r2SCAN+rVV10 predicts that K₂NaGaAs₂ (Ibam) has an average Bader charge of K of 0.75 e, an average Bader charge of Na of 0.79 e, an average Bader charge of Ga of 0.60 e and an average Bader charge of As of -1.45 e.
r2SCAN predicts that MnTe₂ (manganese ditelluride) (Pnnm) has an average Bader charge of Mn of 0.98 e and an average Bader charge of Te of -0.49 e.
r2SCAN predicts that Ni₃Si (trinickel silicide) (I4/mmm) has an average Bader charge of Ni of -0.13 e and an average Bader charge of Si of 0.40 e.
r2SCAN gives WRuB (Pnma) an average Bader charge of W of 0.84 e, an average Bader charge of Ru of -0.29 e and an average Bader charge of B of -0.55 e.
r2SCAN+U predicts that K₂InPuCl₆ (P2₁/c) has an average Bader charge of K of 0.88 e, an average Bader charge of In of 0.81 e, an average Bader charge of Pu of 2.05 e and an average Bader charge of Cl of -0.77 e.
r2SCAN predicts that NiRh₂InC (P4/mmm) has an average Bader charge of Ni of 0.29 e, an average Bader charge of Rh of -0.10 e, an average Bader charge of In of 0.75 e and an average Bader charge of C of -0.85 e.
r2SCAN gives Nd₃Pt₇Sb₄ (C2/m) an average Bader charge of Nd of 1.70 e, an average Bader charge of Pt of -0.90 e and an average Bader charge of Sb of 0.31 e.
r2SCAN gives SrMgCu₂Ge₂ (P3̄m1) an average Bader charge of Sr of 1.36 e, an average Bader charge of Mg of 1.62 e, an average Bader charge of Cu of -0.50 e and an average Bader charge of Ge of -0.99 e.
r2SCAN gives ZrNb2Al5 (I4/mmm) an average Bader charge of Zr of 0.81 e, an average Bader charge of Nb of 0.04 e and an average Bader charge of Al of -0.18 e.
r2SCAN+rVV10 predicts that C₂H₈N₂ (P2₁/c) has an average Bader charge of C of 0.36 e, an average Bader charge of H of 0.20 e and an average Bader charge of N of -1.15 e.
r2SCAN gives VP₃ (Imm2) an average Bader charge of V of 1.23 e and an average Bader charge of P of -0.41 e.
r2SCAN gives ZrPtH (P4/nmm) an average Bader charge of Zr of 1.87 e, an average Bader charge of Pt of -1.18 e and an average Bader charge of H of -0.70 e.
r2SCAN gives YMg₂Co (Cmcm) an average Bader charge of Y of 1.32 e, an average Bader charge of Mg of 1.02 e and an average Bader charge of Co of -3.36 e.
r2SCAN gives L21 Ni₂MnSn an average Bader charge of Ni of -0.45 e, an average Bader charge of Mn of 0.68 e and an average Bader charge of Sn of 0.22 e.
r2SCAN gives ScRh₂B₃ (Cmcm) an average Bader charge of Sc of 1.69 e, an average Bader charge of Rh of -0.37 e and an average Bader charge of B of -0.32 e.
r2SCAN predicts that K₂Be₃Se₄ (P2/c) has an average Bader charge of K of 0.82 e, an average Bader charge of Be of 1.64 e and an average Bader charge of Se of -1.64 e.
r2SCAN+rVV10 gives AuSnBi₂ (P4/nmm) an average Bader charge of Au of -0.82 e, an average Bader charge of Sn of 0.73 e and an average Bader charge of Bi of 0.05 e.
r2SCAN+U gives Ba2Fe7O18 (P-1) an average Bader charge of Ba of 1.69 e, an average Bader charge of Fe of 1.98 e and an average Bader charge of O of -0.96 e.
r2SCAN+rVV10 gives Rb8O3I2 (C2/m) an average Bader charge of Rb of 0.77 e, an average Bader charge of O of -1.49 e and an average Bader charge of I of -0.84 e.
r2SCAN gives CaAgSn2 (I4/mmm) an average Bader charge of Ca of 1.34 e, an average Bader charge of Ag of -0.52 e and an average Bader charge of Sn of -0.41 e.
r2SCAN+rVV10 predicts that SnAsI₅ (P1̄) has an average Bader charge of Sn of 0.96 e, an average Bader charge of As of 0.60 e and an average Bader charge of I of -0.31 e.
r2SCAN+rVV10 gives NaSrI₃ (P6̄) an average Bader charge of Na of 0.87 e, an average Bader charge of Sr of 1.54 e and an average Bader charge of I of -0.80 e.
r2SCAN predicts that Zr₃Rh₃Zn₂ (P6₃/mcm) has an average Bader charge of Zr of 1.40 e, an average Bader charge of Rh of -1.51 e and an average Bader charge of Zn of 0.15 e.
r2SCAN gives Y₂Pt₃Al₄Si (P4̄m2) an average Bader charge of Y of 1.78 e, an average Bader charge of Pt of -3.21 e, an average Bader charge of Al of 1.84 e and an average Bader charge of Si of -1.28 e.